DFT results

α-cristobalite SiO₂(101) surface with 4.9 single silanol groups per nm², band of the antisymmetric Al-O stretch of OH bonded to Al (one mode per cell) at the reacting site before the step Al-O-H* + HfCl4 → Al-O-HfCl3* + HCl (earlier: AlMe3 monomer binds at O-H and loses Me as CH4, then H2O replaces the grafted group's Me with OH, releasing CH4 (twice)), slab model with a cell area of 1.6 nm² by rev-vdW-DF2 (remark: such values missed their lab check in r2SCAN+rVV10) => ω_harm 847 cm^-1